Calculated properties

an additional iridium atom in the amorphous Nb2O5 matrix (charge +3, mean over cells) was studied in DFT-r2SCAN (remark: a learned potential made the glass), where its Ir Bader charge, initial configuration of migration equals 1.52 e, its M_tot (initial state of migration) equals 0.0 Bohr magnetons, its distance between Ir and the closest neighboring atom in the initial configuration for migration equals 1.99 Å and its E_strain(IS) of the amorphous host, migration equals 3.57 eV.
an extra Ir atom in amorphous sp²-bonded BN (charge 0, mean over cells' lowest sites) was studied in DFT-r2SCAN (remark: the glass is a bond-switching model; the guest binds to a flaw of the glass in some cells), where its Bader charge of Ir equals 0.04 e and its N↑ − N↓ equals 1 Bohr magnetons.
Within DFT-r2SCAN, the Ir interstitial in wurtzite GaN (charge +3, atom: Ir with 6 N at 2.17 to 2.22 Å and 6 Ga at 2.33 to 2.78 Å, part of the defect) is found to have a QTAIM atomic charge of Ir in the ground state of 0.71 e.